First-principles data

formula & space group & system & method & remark & classical (Franck-Condon) emission energy for radiative electron capture at charge 0 [eV] & Franck-Condon photoionization energy for electron release from charge -1 [eV] & vertical photoluminescence energy for hole capture at charge -1 [eV] & vertical photoionisation energy for hole release from charge state 0 [eV] \\
\hline
zincblende SiGe & F$\bar{4}$3m & Nb$_{\mathrm{Si}}$, chemically ordered alloy, total spin moment of 1 μ_B in the 0 charge state and 2 μ_B in the -1 charge state & DD-r2SCAN & such values missed their lab check & 0.67 & 0.74 & 0.36 & 0.42 \\